- half-monolayer (2×1) phase of O in triply coordinated sites on Mo(110), surface Mo atom (bonded to 2 O, H and 10 Mo; 1.1 Å below the adsorbate-free surface's top heavy atom; one of 2 alike) beside the adsorbed product of the step H2 → H* + H* (H2 dissociates at a bond to H), adsorption density 0.89 nm⁻²: r2SCAN on r2SCAN+rVV10 geometries (remark: the product may have lower forms) Bader charge of Mo (ground state) 0.73 e, Bader charge of Mo (with the core hole, counting its charge) 0.27 e